Simulation summary

Compound	Symmetry	Theory	Calculated band gap [eV]	measured
Ga10Ge2O19	P1	HSE06	3.81	-
MgCd7O8	Cm	HSE06	1.45	-
LiCuHfSe3	Pnma	HSE06	1.15	-
Bi3AsTe6	R3m	HSE06	0.68	-
LaFe(BO3)2	R-3	r²SCAN+U	2.92	-
α-aluminium oxide	R-3c	HSE06	8.16	band gap 8.8 eV (α, direct)
ditin trioxide (Sn2O3)	P2_1/c	G0W0 with spin-orbit coupling	3.23	-
Mg6Se5S	C2/m	HSE06	2.79	-
Pb2Y2O7	Fd-3m	HSE06	2.32	-
Ag2BeSiSe4	I-4	an optimally tuned hybrid with spin-orbit coupling	2.87	-
Mg18Hg17GeS36	C2	r²SCANh	1.15	-
Ca5Ge2N6	C2/c	r²SCAN+rVV10	2.52	-
thortveitite-type indium pyrosilicate	-	HSE06	4.72	-
La16GeSi23O72	Cm	HSE06	6.08	-
SnSb2Te4	R-3m	HSE06	0.55	-
LiAlGeTe4	I-4	HSE06	1.36	-